With LAK on r²SCAN geometries, we obtain for ZnSe (F-43m) with Al on 6.25% of the Zn sites (1.4×10²¹ cm⁻³) (periodic array of neutral dopants, at the undoped r2SCAN lattice, no spin-orbit coupling) (remark: the same calculation in HSE06 missed its lab check) an absorption-edge blueshift of the pristine host in the rigid-band approximation (RBA) at equivalent electron doping of 1.385 eV, an optical mass for the same number of electrons added to the frozen bands of the undoped host of 0.412 mₑ and an unscreened free-carrier plasma energy from rigid filling of the undoped host's conduction bands to the same electron concentration of 2.14 eV.
With LAK on r²SCAN geometries, we obtain for bulk CdTe (F-43m) in which 6.25% of the tellurium sites are occupied by bromine (impurity density 9.0×10²⁰ cm⁻³) (ordered neutral dopants, r2SCAN+rVV10 lattice parameters of the pristine host, spin-orbit coupling neglected) (remark: the same calculation in HSE06 missed its lab check; the sampled k-points may miss some valleys) a blue shift of the absorption edge of the undoped host at the same electron concentration in jellium of 1.199 eV, an optical effective mass m*_opt of the dopant-free host with as many extra electrons and a uniform neutralizing background of 0.363 mₑ and an unscreened Drude plasma energy with the dopants replaced by jellium at the same free-electron density of 1.85 eV.
With LAK on r²SCAN geometries, we obtain for CdTe (F-43m) with I on 6.25% of the Te sites (9.0×10²⁰ cm⁻³) (periodic array of neutral dopants, at the undoped r2SCAN+rVV10 lattice, no spin-orbit coupling) (remark: the same calculation in HSE06 missed its lab check) an absorption-edge blueshift of the pristine host in the rigid-band approximation (RBA) at equivalent electron doping of 1.209 eV, an optical mass for the same number of electrons added to the frozen bands of the undoped host of 0.363 mₑ and an unscreened free-carrier plasma energy from rigid filling of the undoped host's conduction bands to the same electron concentration of 1.85 eV.
Calculations on ZnO:P (P63mc, [P] = 1.2×10²¹ cm⁻³, 2.78% of Zn sites) (neutral dopant superlattice, lattice fixed at the undoped r2SCAN value, Cs site, without SOC) with r2SCAN (remark: the same calculation in HSE06 missed its lab check; another form is close in energy, and other methods may prefer it) yield an absorption-edge blueshift of the pristine host in the rigid-band approximation (RBA) at equivalent electron doping of 1.353 eV, an optical mass for the same number of electrons added to the frozen bands of the undoped host of 0.470 mₑ and an unscreened free-carrier plasma energy from rigid filling of the undoped host's conduction bands to the same electron concentration of 1.86 eV.